amorphous Ge23Sb21S30Te26 | r2SCAN meta-GGA (remark: a learned potential made the glass) | low-frequency dielectric constant 25.0
amorphous GeTeSe (atomic ratio Ge:Te:Se = 17:63:20) | r2SCAN with HSE06's shift (remark: a learned potential made the glass; this method failed a lab check: Tauc gap, between like materials) | calculated Tauc optical gap 0.709 eV
amorphous Ta–Si–La–O–N (15.2 at.% Ta, 11.8 at.% Si, 6.7 at.% La, 55.7 at.% O and 10.6 at.% N) | r2SCAN meta-GGA (remark: a learned potential made the glass) | energy of formation per atom -2.758 eV/atom
amorphous SbPTeS (atomic ratio Sb:P:Te:S = 60:10:9:21) | r2SCAN with HSE06's shift (remark: a learned potential made the glass; this method failed a lab check: Tauc gap, between like materials) | calculated Tauc optical gap 0.375 eV
amorphous InGeSe (atomic ratio In:Ge:Se = 9:48:43) | r2SCAN+rVV10 (remark: a learned potential made the glass) | density ρ 5.112 g/cc | E-modulus 40.4 GPa | average atomic coordination 3.29 | average bond length 2.534 Å | ΔE$_{form}$ -0.148 eV/atom
amorphous Zn–Ga–Al–O (27.3 at.% Zn, 11.8 at.% Ga, 6.4 at.% Al and 54.5 at.% O) | r2SCAN meta-GGA (remark: a learned potential made the glass) | low-frequency dielectric constant 11.2
amorphous Si–Al–O–N (22.6 at.% Si, 19.2 at.% Al, 26.8 at.% O and 31.4 at.% N) | r2SCAN with HSE06's shift (remark: a learned potential made the glass) | calculated Tauc optical gap 5.09 eV | refractive index n at λ = 633 nm 1.843
amorphous GeAsS (atomic ratio Ge:As:S = 25:9:66) | HSE06 hybrid DFT (remark: a learned potential made the glass) | calculated E$_{g}$ excluding tail states 3.12 eV
amorphous ZrIrSiB (atomic ratio Zr:Ir:Si:B = 56:14:5:25) | r2SCAN meta-GGA (remark: a learned potential made the glass) | density ρ 7.916 g/cc | ΔE$_{form}$ -0.488 eV/atom
amorphous GaGeAsS (atomic ratio Ga:Ge:As:S = 7:34:11:48) | r2SCAN+D3 (remark: a learned potential made the glass) | energy of formation per atom -0.238 eV/atom
amorphous Zr–Ti–Ba–O (17.9 at.% Zr, 10.7 at.% Ti, 7.1 at.% Ba and 64.3 at.% O) | r2SCAN+rVV10 (remark: a learned potential made the glass) | density ρ 4.908 g/cc | E-modulus 97.1 GPa | average cation coordination number 6.30 | average bond length 2.244 Å | ΔE$_{form}$ -3.52 eV/atom
amorphous AsTeSe (atomic ratio As:Te:Se = 5:25:70) | r2SCAN+rVV10 (remark: a learned potential made the glass) | density ρ 4.671 g/cc | E-modulus 13.1 GPa | average atomic coordination 2.10 | average bond length 2.493 Å | ΔE$_{form}$ 0.0901 eV/atom
amorphous As27Sb18S55 | r2SCAN+D3 (remark: a learned potential made the glass) | energy of formation per atom -0.117 eV/atom
amorphous Zr–La–O–N (29.6 at.% Zr, 10.4 at.% La, 30 at.% O and 30 at.% N) | r2SCAN meta-GGA (remark: a learned potential made the glass) | low-frequency dielectric constant 30.5
amorphous GeAsS (atomic ratio Ge:As:S = 30:27:43) | r2SCAN+D3 (remark: a learned potential made the glass) | energy of formation per atom -0.124 eV/atom
glassy gallium-arsenic-sulfur (15 at.% Ga, 45 at.% As and 40 at.% S) | a learned potential | density ρ 3.710 g/cc | atom density 39.20 atoms/nm³ | average coordination number Z 2.843